{"formula": "In4AuIrSr2", "sg": "Amm2", "case": "(010) face, thickness t = 9.0 Å", "xc": "r2SCAN", "nearest-neighbor distance averaged over all atoms [Å]": 2.831, "film thickness (nucleus to nucleus) [Å]": 7.013, "minimum distance between any two atoms [Å]": 2.695}
{"formula": "D019 Ir3W", "case": "(10-11) face, thickness t = 16.1 Å", "xc": "r2SCAN", "nearest-neighbor distance averaged over all atoms [Å]": 2.658, "film thickness (nucleus to nucleus) [Å]": 15.35, "minimum distance between any two atoms [Å]": 2.585}